DFT results

O13 Rb2 Ti6 in C2/m, neutral interstitial oxygen (O_i), relative to the pure elements, supercell of 42 atoms | GAM (remark: doubtful: it includes the strain energy of another functional's geometry) | formation energy 1.49 eV
Sc2RhGa8 in Cmmm, neutral Ga vacancy (site 2 of 3), 33-atom cell, from the pure elements | r2SCAN+D3(BJ) | formation energy 1.22 eV
As3 Ga7 P3 Sb1 in Cm, neutral interstitial arsenic (As_i), relative to the pure elements, supercell of 42 atoms | DFT (r2SCAN) | formation energy 3.33 eV
Al1 Ir1 Ta1 in P-62m, neutral antisite aluminum on the tantalum sublattice (AlTa), relative to the pure elements, supercell of 27 atoms | hybrid DFT (HSE06) (remark: doubtful: it includes the strain energy of another functional's geometry) | formation energy -0.10 eV